Simulation summary

revTPSS run on monoclinic IrPtSi2 in P21/m, under biaxial strain of -0.75% in the (001) plane finished: DOS near EF (about ±0.2 eV) = 0.131 states/eV per atom